First-principles data

* tetragonal Ir3ZnIn2 (P4/mmm, #123): DFT-r2SCAN mean Bader basin volume (Ir) 19.1 Å³, mean Bader basin volume (Zn) 10.0 Å³, mean Bader basin volume (In) 13.3 Å³
* cubic Ba2NiTeO6 (Fm-3m, #225): r2SCAN+U largest spin moment within a sphere 1.73 μB
* monoclinic NaLi2Co(CO3)(PO4) (P2_1, #4): r2SCAN+U shifted to the HSE06 gap onset of direct absorption at 1 per μm 5.74 eV, computed onset above band gap 0.88 eV, onset of direct absorption at 10 per μm 6.51 eV, direct absorption at 589 nm 0.00 per μm, efficiency of an ideal solar cell 0.5 μm thick by direct absorption 0.0 %
* tetragonal CaRu2SiP (I4mm, #107): DFT-r2SCAN interband ε2 (3 eV) 8.7, interband ε2 (5 eV) 8.6
* InGeAsS (P3m1): r2SCAN+rVV10 shifted to the HSE06 gap refractive index at 589 nm (across c) 3.82, refractive index at 589 nm (along c) 3.96
* C5H7N5O6 (P-1): r2SCAN+rVV10 electrons per atom (filled shells, C 2p) 2.1, band centre from the valence band top (filled shells, C 2p) -6.15 eV, electrons per atom (filled shells, H 1s) 0.5, band centre from the valence band top (filled shells, H 1s) -7.84 eV, electrons per atom (filled shells, O 2p) 4.6, band centre from the valence band top (filled shells, O 2p) -3.26 eV
* Ni3PtTe8 (C2/m): r2SCAN+rVV10 bulk modulus 55 GPa
* hexagonal Ni3Pt (P6_3/mmc, #194): DFT-r2SCAN sizes of spin moments (with spin-orbit coupling, Ni) 0.88 μB, sizes of spin moments (with spin-orbit coupling, Pt) 0.38 μB, net spin moment (with spin-orbit coupling) 2.81 μB per formula unit